Al(CH3) insertion into H3Si-NH2 by OrbMol (a learned potential, on PBE0 structures) -> entrance-channel well depth 25.61 kJ mol⁻¹, E(TS) − E(separated reactants) for insertion 42.53 kJ mol⁻¹, product energy relative to separated reactants -155.99 kJ mol⁻¹
Si(SH)(NH2) insertion into H3Ge-NH2 by OrbMol (a learned potential, on PBE0 structures) -> entrance-channel well depth 37.81 kJ mol⁻¹, E(TS) − E(separated reactants) for insertion 18.07 kJ mol⁻¹, product energy relative to separated reactants -184.17 kJ mol⁻¹
SiF(OH) insertion into H3Si-OH by CCSD(T) at the basis limit -> entrance-channel well depth 18.53 kJ mol⁻¹, E(TS) − E(separated reactants) for insertion 33.46 kJ mol⁻¹, product energy relative to separated reactants -155.78 kJ mol⁻¹
the insertion of AlF into H3Ge-NHSiH3 by CCSD(T) at the basis limit -> entrance-channel well depth 24.21 kJ mol⁻¹, E(TS) − E(separated reactants) for insertion 44.95 kJ mol⁻¹, product energy relative to separated reactants -179.96 kJ mol⁻¹
insertion reaction of GaH with the H3Ge-Cl bond by ωB97M-V (Psi4) -> entrance-channel well depth 20.88 kJ mol⁻¹, E(TS) − E(separated reactants) for insertion 42.31 kJ mol⁻¹, product energy relative to separated reactants -143.48 kJ mol⁻¹
the insertion of AlH into F3Si-OH by OrbMol (a learned potential, on PBE0 structures) -> entrance-channel well depth 12.74 kJ mol⁻¹, E(TS) − E(separated reactants) for insertion 53.47 kJ mol⁻¹, product energy relative to separated reactants -111.40 kJ mol⁻¹
SiH(OH) insertion into H3Si-PH2 by r²SCAN (PySCF) -> entrance-channel well depth 49.84 kJ mol⁻¹, E(TS) − E(separated reactants) for insertion -12.40 kJ mol⁻¹, product energy relative to separated reactants -193.80 kJ mol⁻¹
InCl insertion into H3Si-OH by CCSD(T) (Psi4, jul-cc-pV(D+d)Z) -> entrance-channel well depth 38.51 kJ mol⁻¹, E(TS) − E(separated reactants) for insertion 166.60 kJ mol⁻¹, product energy relative to separated reactants 85.66 kJ mol⁻¹
BF insertion into H3Ge-NH2 by OrbMol (a learned potential, on PBE0 structures) -> entrance-channel well depth -11.13 kJ mol⁻¹, product energy relative to separated reactants -310.20 kJ mol⁻¹
the insertion of Al(SiH3) into ClH2Si-OCH3 by CCSD(T) (PySCF, jul-cc-pV(D+d)Z) -> entrance-channel well depth 30.89 kJ mol⁻¹, E(TS) − E(separated reactants) for insertion -10.57 kJ mol⁻¹, product energy relative to separated reactants -144.55 kJ mol⁻¹
GaH insertion into H3CH2Si-PH2 by CCSD(T) at the basis limit -> entrance-channel well depth 29.35 kJ mol⁻¹, E(TS) − E(separated reactants) for insertion 70.16 kJ mol⁻¹, product energy relative to separated reactants -97.38 kJ mol⁻¹
AlH insertion into H3Ge-OH by ωB97M-V (Psi4, def2-TZVPD) -> entrance-channel well depth 57.90 kJ mol⁻¹, E(TS) − E(separated reactants) for insertion -29.22 kJ mol⁻¹, product energy relative to separated reactants -248.87 kJ mol⁻¹
Ga(GeH3) insertion into H3Sn-OH by CCSD(T) (Psi4, jul-cc-pV(D+d)Z) -> entrance-channel well depth 53.83 kJ mol⁻¹, E(TS) − E(separated reactants) for insertion -28.19 kJ mol⁻¹, product energy relative to separated reactants -149.97 kJ mol⁻¹
CF(OCH3) insertion into H3Si-PH2 by CCSD(T) at the basis limit -> entrance-channel well depth 8.92 kJ mol⁻¹, E(TS) − E(separated reactants) for insertion 60.98 kJ mol⁻¹, product energy relative to separated reactants -135.35 kJ mol⁻¹
the insertion of BCl into Cl3Si-Cl by OrbMol (a learned potential, on PBE0 structures) -> entrance-channel well depth 5.55 kJ mol⁻¹, product energy relative to separated reactants -232.83 kJ mol⁻¹
AlBr insertion into H3Si-PH2 by CCSD(T) (PySCF, basis: jun-cc-pV(T+d)Z) -> entrance-channel well depth 12.04 kJ mol⁻¹, E(TS) − E(separated reactants) for insertion 96.94 kJ mol⁻¹, product energy relative to separated reactants -90.45 kJ mol⁻¹
insertion reaction of SiF2 with the H3Si-F bond by OrbMol (a learned potential, on PBE0 structures) -> entrance-channel well depth 14.23 kJ mol⁻¹, E(TS) − E(separated reactants) for insertion 65.16 kJ mol⁻¹, product energy relative to separated reactants -139.81 kJ mol⁻¹
insertion reaction of SiF(OH) with the H3Sn-Cl bond by OrbMol (a learned potential, on PBE0 structures) -> entrance-channel well depth 14.47 kJ mol⁻¹, E(TS) − E(separated reactants) for insertion 17.28 kJ mol⁻¹, product energy relative to separated reactants -138.10 kJ mol⁻¹
insertion reaction of Al(CH3) with the H3Sn-F bond by MP2 (Psi4) -> entrance-channel well depth 29.70 kJ mol⁻¹, product energy relative to separated reactants -293.47 kJ mol⁻¹
insertion reaction of AlF with the H3Ge-Cl bond by CCSD(T) at the basis limit -> entrance-channel well depth 15.24 kJ mol⁻¹, E(TS) − E(separated reactants) for insertion 65.29 kJ mol⁻¹, product energy relative to separated reactants -175.01 kJ mol⁻¹
SiCl2 insertion into H3Ge-SH by CCSD(T) at the basis limit -> entrance-channel well depth 39.74 kJ mol⁻¹, E(TS) − E(separated reactants) for insertion 33.10 kJ mol⁻¹, product energy relative to separated reactants -179.23 kJ mol⁻¹
AlF insertion into H3Sn-PH2 by OrbMol (a learned potential, on PBE0 structures) -> entrance-channel well depth 14.34 kJ mol⁻¹, E(TS) − E(separated reactants) for insertion 122.91 kJ mol⁻¹, product energy relative to separated reactants -27.63 kJ mol⁻¹
the insertion of CF2 into H3Si-NH2 by HSE06 (PySCF) -> entrance-channel well depth -14.04 kJ mol⁻¹, E(TS) − E(separated reactants) for insertion 5.93 kJ mol⁻¹, product energy relative to separated reactants -179.25 kJ mol⁻¹
the insertion of SiHCl into H3Si-F by OrbMol (a learned potential, on PBE0 structures) -> entrance-channel well depth 23.35 kJ mol⁻¹, E(TS) − E(separated reactants) for insertion 24.47 kJ mol⁻¹, product energy relative to separated reactants -183.31 kJ mol⁻¹